Simulation summary

- In₆Se₃Te₂S [Cm], freestanding sheet, 2 ML: PBEsol+D3 (remark: doubtful) electron affinity 4.39 eV
- rutile VO2 [P42/mnm]: PBEsol average DOS within approximately ±0.2 eV of the Fermi level 0.502 states/eV per atom, spin polarisation of the electronic states near the Fermi level 82.20 %, maximum spin magnetic moment on a single atom 0.795 μB
- ordered InP₀.₇₅As₀.₂₅(010) [Cm], t_film = 10.5 Å: PBEsol calculated band gap Eg 1.18 eV
- Ni₃Fe₂ [R3̄m], neutral vacant nickel site (next to 12 Ni), cell size N_atoms = 35: PBE average DOS within approximately ±0.4 eV of the Fermi level 1.214 states/eV per atom, spin polarisation of the electronic states near the Fermi level -49.13 %, net spin magnetisation per cell 48.26 μB, maximum spin magnetic moment on a single atom 2.559 μB
- Al₂NP(112̄0) [P3m1], t_film = 3.5 Å: LDA ionisation energy 5.86 eV
- Al₃Cu₂(101̄0) [P3̄m1], t_film = 10.8 Å: PBEsol+D3(BJ) WF 4.51 eV
- Al₂NiRh [P4/mmm], neutral nickel-on-rhodium antisite, supercell size: 32 atoms, reference: pure elements: PBE (remark: doubtful: it includes the strain energy of another functional's geometry) E_form 0.77 eV
- Ga₂In₄Se₃S₃, freestanding sheet: PBE ΔEf -0.55 eV/atom
- LiScS2 [R-3m], (11-20) surface, 5.5 Å film: PBE surface energy σ 0.97 J m-2
- zinc-blende InP [F-43m], (110) surface, 22.8 Å film: AM05 (remark: doubtful: it includes the strain energy of another functional's geometry) surface energy σ 0.61 J m-2; vs lab value: surface energy = 0.86 J/m² (single crystal, (110) face, indentation bend fracture)
- Cd4S2SeTe [R3m]: MACE-MPA-0 (machine-learned potential) bulk modulus 42 GPa
- Si₂CGe [Pm], neutral vacant germanium site (site 2 of 2), cell size N_atoms = 32: GFN1-xTB (tight binding) average DOS within approximately ±0.4 eV of the Fermi level 0.231 states/eV per atom
- Li2Zn2PAs [R3m], neutral Li-on-Zn antisite (10-fold site), under +1.2% of biaxial strain in the (0001) plane ({111} on the underlying cubic axes), 24-atom cell, from the pure elements: PET-OMat-S (machine-learned potential) E_form -0.25 eV
- HfGeSi₂N₄O₂ [P1]: MACE-MPA-0 (machine-learned potential) bulk modulus 86 GPa
- ordered Sn₀.₂₅Si₀.₂₅Ge₀.₅ [Pm], neutral silicon interstitial, cell size N_atoms = 24: PBE average DOS within approximately ±0.4 eV of the Fermi level 0.166 states/eV per atom
- SnHfO₄(100) [Cmmm], t_film = 13.4 Å: r2SCAN electron affinity 5.76 eV
- AgSbSeTe [P3m1]: PBE length of lattice vector a 4.235 Å, lattice parameter c 6.922 Å, crystal density 6.735 g/cm³, mean nearest-neighbour distance 2.953 Å, minimum interatomic distance 2.924 Å
- Cu₂Co(001) [I4/mmm], t_film = 22.0 Å: LDA average DOS within approximately ±0.2 eV of the Fermi level 0.920 states/eV per atom, spin polarisation of the electronic states near the Fermi level -61.26 %, maximum spin magnetic moment on a single atom 1.498 μB
- MoSSe [P6̄m2], phosphorus atom occupying a selenium lattice site, 1 in every 8 substituted: HSE03 (remark: doubtful) net spin magnetisation per cell 0.500 μB, maximum spin magnetic moment on a single atom 0.108 μB
- CuAl2O4 [Fd-3m]: vdW-DF-cx (remark: doubtful) average DOS within approximately ±0.4 eV of the Fermi level 0.463 states/eV per atom, spin polarisation of the electronic states near the Fermi level -67.19 %
- Ti2ZrSSe5 [P3m1], neutral Se interstitial, 36-atom cell: PBE+D3(BJ) largest displacement of a host atom 0.317 Å
- SnSi₂Ge₃(100) [I4̄m2], hydrogen-terminated film, 4.1 Å thick: PBEsol surface formation energy with respect to the bulk and H₂ molecules 0.290 J m-2
- Hg3Mg3Se4S2 [Cm]: LDA (remark: doubtful: it includes the strain energy of another functional's geometry) ΔEf -0.72 eV/atom
- SnSiO4 [Cmmm], F substituting for O (next to 1 Si), under +0.8% of biaxial strain in the (001) plane ({001} on the underlying tetragonal axes), 1 in 16: PBEsol length of lattice vector a 6.329 Å, b-axis lattice constant 6.487 Å, lattice parameter c 2.977 Å, mean dopant–nearest-neighbour distance 1.751 Å, atomic volume change ΔΩ/Ω0 1.260 %